With GGA-PBEsol, we obtain for dimagnesium tricarbide (No. 58) (remark: without LO-TO splitting) a highest phonon wavenumber at q = 0 (without LO–TO splitting) of 1744 cm^-1. With r²SCAN, we obtain for Co1 Ge1 Mn1 Zr1 (No. 216) (biaxial ε$_{∥}$ = -3%, (001) plane) (remark: without LO-TO splitting) a highest phonon wavenumber at q = 0 (without LO–TO splitting) of 284 cm^-1. With r²SCAN, we obtain for Ir1 Li1 Sn1 Ti1 (No. 216) (remark: without LO-TO splitting) a highest phonon wavenumber at q = 0 (without LO–TO splitting) of 401 cm^-1. Calculations on Bi2 La2 P1 Sb1 Y2 (No. 10) ((100) in-plane biaxial strain of +2.4%, no out-of-plane cell relaxation) with GGA-PBEsol (remark: without LO-TO splitting) yield a highest phonon wavenumber at q = 0 (without LO–TO splitting) of 206 cm^-1.